At the B3LYP-D4/C-PCM with no outer waters level, [As(H2PO4)2(OH)]⁰(aq) (trigonal pyramidal, singlet, ligand bound by 2 phosphoryl O, protonated at phosphoryl O ×4; ligand, in any protonation state: phosphate) shows a bond length from As to the ligand's phosphoryl O of 1.872 Å and a bond length from As to hydroxide of 1.772 Å.